{"formula": "reaction RuO(dmpd)* → Ru(dmpd)* + O* on Ru(0001)", "case": "dmpd: 2,4-dimethylpentadienyl", "xc": "RPBE//rev-vdW-DF2", "remark": "this method puts whole depositions too far uphill", "ΔrE for separately adsorbed species [eV]": -0.47}